DFT results

Formula & Theory & Remark & Result \\
\hline
C2H4 + O → CH2CH + OH reaction with all species adsorbed on Mo(111) & harmonic transition-state theory on optB88-vdW//rev-vdW-DF2 & the same calculation in rev-vdW-DF2 missed its lab check on barriers & log10 k_fwd (s⁻¹ per site, unit coverages) at 200 °C 1.6; log10 k_fwd (s⁻¹ per site, unit coverages) at 300 °C 3.5; log10 k_fwd (s⁻¹ per site, unit coverages) at 400 °C 4.9; log10(k_rev/s⁻¹) at 300 °C, per site at unit coverages 7.9 \\
the reaction Ta(HCl)(NH2)Cl2* → Ta(NH2)Cl2* + HCl* on N-terminated ε-TaN(10-11) & harmonic transition-state theory on rev-vdW-DF2 & this method missed its lab check on barriers; a reactant or product has no intact minimum & log10 of the forward rate constant in s⁻¹ at 200 °C 10.9; log10 of the forward rate constant in s⁻¹ at 300 °C 11.3; log10 of the forward rate constant in s⁻¹ at 400 °C 11.5 \\
the reaction C2H5* + O* → CH3CH* + OH* on Pt(111) & harmonic transition-state theory on rev-vdW-DF2 & this method missed its lab check on barriers & log10 k_fwd (s⁻¹ per site, unit coverages) at 200 °C 0.5; log10 k_fwd (s⁻¹ per site, unit coverages) at 300 °C 2.6; log10 k_fwd (s⁻¹ per site, unit coverages) at 400 °C 4.1; log10(k_rev/s⁻¹) at 300 °C, per site at unit coverages 3.0 \\
the reaction Mo(NH2)F6* + H* → Mo(NH2)F5* + HF* on Mo/N-terminated β-Mo2N(001) & harmonic transition-state theory on optB88-vdW//rev-vdW-DF2 & the same calculation in rev-vdW-DF2 missed its lab check on barriers; only an estimate, as no saddle converged & log10 k_fwd (s⁻¹ per site, unit coverages) at 200 °C -6.9; log10 k_fwd (s⁻¹ per site, unit coverages) at 300 °C -3.4; log10 k_fwd (s⁻¹ per site, unit coverages) at 400 °C -1.0; log10(k_rev/s⁻¹) at 300 °C, per site at unit coverages 0.2 \\